Simulation summary

copper nickel phosphide (CuNiP) [F-43m]
functional: PET-OMat-S (machine-learned potential)
ΔHf: -0.25 eV atom⁻¹

intermetallic VMnCd [I4mm]
functional: r2SCAN
lowest optical phonon frequency at Γ (imaginary shown as negative): 131.0 1/cm

ordered Cd1.5Hg0.5BeTe3 [P3m1]
functional: PBEsol
hole effective mass mh* harmonically averaged over directions: 0.168 m_e
Voigt–Reuss–Hill shear modulus: 17.29 GPa
polycrystalline Young's modulus (Hill): 45.99 GPa
elastic stiffness coefficient c11: 65.86 GPa
elastic stiffness coefficient c12: 30.65 GPa

silver indium selenide (AgInSe2) [R-3m], biaxially strained by +1.5% in the (11-20) plane, cell otherwise fixed
functional: MACE-MPA-0 (machine-learned potential)
lowest optical phonon frequency at Γ (imaginary shown as negative): 28.97 1/cm

zinc blende AlSb, biaxially strained by +2.4% in the (110) plane, cell otherwise fixed
functional: HSE06
calculated Eg^dir: 1.686 eV
experiment: unstrained AlSb (zincblende, F-43m): smallest direct gap 2.3 eV (295 K, critical point E0, electroreflectance)

intermetallic Sr2Ag3In [Cm]
functional: HSE06
ΔHf: -0.32 eV atom⁻¹

ordered In0.25Ga0.625Al0.125N [P3m1]
functional: GFN1-xTB (tight binding)
cell volume per atom: 13.8 Å3/atom

ordered Cd0.5Zn0.5Se0.25Te0.75 [P3m1]
functional: Stillinger-Weber (force field)
remark: without LO-TO splitting
top zone-centre optical mode: 291 1/cm